DFT results

[rev-vdW-DF2] W2SeTe3 in No. 11 (remark: doubtful): average electron effective mass = 0.47 m0
[r²SCAN] Ga2Al3N5 in Imm2: average electron effective mass = 0.27 m0
[vdW-DF-cx] WMo2S5Te in No. 8: average electron effective mass = 0.66 m0
[LDA] ZrGeSeTe3 in No. 36, nanosheet, 1 layer: average electron effective mass = 0.43 m0
[PBEsol] Ca2MgWN4 in No. 31: average electron effective mass = 1.29 m0
[r²SCAN] Lu6In2S11O in No. 1: average electron effective mass = 0.99 m0
[r²SCAN] Sc2AlInN4 in Pm: average electron effective mass = 0.34 m0
[HSE06] CsLiTeCl6 in No. 149: average electron effective mass = 1.82 m0
[r2SCAN+rVV10+SOC] InSbTe3 in No. 62, nanosheet, 1 layer: average electron effective mass = 0.69 m0
[r²SCAN] GeSbTe in No. 52, nanosheet, 2 layers: average electron effective mass = 0.51 m0
[PBEsol] SrYAuSe3 in No. 11 (remark: doubtful: the gap is so narrow that the bands may be inverted): average electron effective mass = 0.18 m0
[r2SCAN+rVV10] InSiS3 in No. 12, nanosheet, 2 layers: average electron effective mass = 0.50 m0